DFT results

formula	symmetry	case	functional	remark	shortest distance from Cd to its first shell of neighbours [Å]
Cd3Ga2Pt3	Pmm2	under an applied pressure of 16 GPa	PBEsol	doubtful	2.714
CdGeH2O4	Pm	under biaxial strain of +1% in the (001) plane, other dimensions fixed	PBEsol	doubtful	2.221